At the ωB97X-D3(BJ) level, gaseous FeI (name: iron monoiodide) (remark: a ground state's spin is unsure) shows an iron–iodine distance of 2.521 Å. At the ωB97X-D3(BJ) level, gaseous FeI(CO)⁺ (quintet, cation of: carbonyliodoiron) shows an iron–iodine distance of 2.375 Å, an iron–carbon distance of 2.210 Å and a C–Fe–I valence angle of 177 deg. According to ωB97X-D3(BJ), gaseous FeI(CO) (name: carbonyliodoiron) has an iron–iodine distance of 2.478 Å, an iron–carbon distance of 1.842 Å and a C–Fe–I valence angle of 180 deg.